Calculated properties

DFT-PBEsol predicts that a sheet of ZrTaSnSe4S2 (remark: doubtful: it includes the strain energy of another functional's geometry) has an energy of mixing from ZrTaSnS6 and ZrTaSnSe6 as such sheets of -2.773 meV/atom.

PET-OMat-S+D3(BJ) (machine-learned potential) gives a neutral Zn vacancy defect (Vac_Zn) (site 1 of 3) in Mg3OSe5Zn3 [R3] (24-atom supercell, referenced to the pure elements) a defect formation energy of 3.2 eV.

DFT-PBE gives AgH4InNa2O4 [I-42m] a mean electron mass of 0.60 electron masses.

DFT (LDA) predicts that a sheet of Sb2S3 [R-3m] (3 layers) has an ionization potential of 5.8 eV.

PBE+SOC gives the (11-20) surface of WC-type NbN [P-6m2] (5.9 Å film) (remark: doubtful: it includes the strain energy of another functional's geometry) a surface energy of 3.0 J/m².

DFT-PBEsol gives P incorporated on the S sublattice (P_S) (next to 2 Cd and 4 Mg) in CdMgS2 [P4/mmm] (on 1 of 16 sublattice sites) a substitution energy of 2.6 eV.

HSE06@PBE gives In4P3Sb [I-42m] a computed widest gap near the Fermi level of 0.870 eV and a computed gap between filled and empty levels of 0.870 eV.

SevenNet-0 (machine-learned potential) gives HgN2Ti [P3m1] (remark: without LO-TO splitting) a top optical phonon of 887 cm⁻¹.